formula  symmetry  case  method  remark  result
monoclinic HfO2(001) after amination, with bridge-bonded NH2 at 3.8 nm⁻² and bridge-bonded OH at 3.8 nm⁻²  -  surface Hf atom (bonded to 5 O and N, and to O of the adsorbate; 1.2 Å below the adsorbate-free surface's top heavy atom) beside reacted acetic acid (split into C2H3O2 (on Hf) and H (on N)), coverage = 0.95/nm2  HSE06 ΔSCF on r2SCAN+rVV10 geometries  its lab check passed, but had no case like this; the surface is metastable, as it has a lower form; other products may be lower; less sure for a transition metal in a compound  Hf 4f7/2 core-level shift with respect to the substrate line 0.02 eV
Hf-doped rutile TiO2 (1 Hf replacing Ti in 8 formula units)  -  P1 film, (101) orientation, epitaxially clamped to MoO2, axes of the rutile aristotype  GGA-PBEsol  the same calculation in r2SCAN+rVV10 missed its lab check; for one orientation of the dopants; the cell is polar, so this may be a frozen ferroelectric's response; r2SCAN+rVV10 missed a lab check of how strain shifts anatase's soft mode; undoped rutile TiO2 comes out much too soft  a-axis soft-mode frequency 54 cm^-1; ω_soft (E ∥ b) 54 cm^-1; frequency of the soft mode polarized along c 88 cm^-1; soft-mode share of the a-axis lattice permittivity 0.13; ratio of the soft-mode dielectric strength to the ionic permittivity along b 0.19; c-axis soft-mode contribution normalized to the c-axis ionic dielectric constant 0.35
wurtzite AlN co-doped with Ga (8.33% of cation sites) and Gd (8.33% of cation sites)  -  zero external stress, random alloy modelled by one Al40Ga4Gd4N48 SQS  DFT-LDA  -  vL along c at constant D 9.15 km/s
P-4m2 Si3Ge with 3.8×10²⁰ Al atoms/cm³ occupying 3.12% of the Ge positions  -  long-range-ordered alloy, regularly spaced neutral dopants, constrained to the pristine r2SCAN cell, no SO coupling  TASK on r2SCAN geometries  not checked against measurements  E_VBM − EF (pristine host, rigid bands, equal hole concentration) 0.209 eV; N(EF) of the undoped host with rigid bands at the same hole concentration 3e+21 per eV per cm³
Mo(110), with half a layer of O in threefold hollows (2×1)  -  Zr atom (bonded to 3 N and 5 C, and to 2 O of the surface) of intact adsorbed ZrCp(NMe2)3, coverage 0.89 per nm²  r2SCAN ΔSCF on r2SCAN+rVV10 geometries  its lab check passed, but had no case like this; its calibration, in a metal, may not carry over; at best metastable, as a reacted form is lower; less sure for a transition metal in a compound  Zr 3d5/2 core-level binding energy relative to EF (calibrated against one experimental peak) 181.00 eV
Rh  Fm-3m  substitutional Hf on the Rh site at the 1/2⟨110⟩ 60° dislocation, 1/2⟨110⟩(111) slip system, dislocation line along ⟨110⟩, one defect every 8.0 Å along the dislocation  GGA-PBEsol  the same calculation in r2SCAN missed its lab check in other metals  Eb to the dislocation, positive if attractive 0.70 eV
reaction AlCl2Br⁺(g) → AlCl2(g) + Br⁺(g)  -  -  ωB97M-V//ωB97X-D3(BJ)  not checked against measurements  dissociation energy at 0 K 5.09 eV
substitutional Au on the Ta site in amorphous Ta2N  -  arithmetic mean over sites  RPBE on r2SCAN geometries  not checked against measurements; a learned potential made the glass  substitution energy relative to bulk Au and bulk Ta 2.08 eV